Calculated properties

| compound | theory | energy change on exchange with a surface atom [eV] |
|---|---|---|
| one Ni atom adsorbed on the Cu(100) slab with an applied equibiaxial tensile strain of 3% | r2SCAN+rVV10 | -0.300 |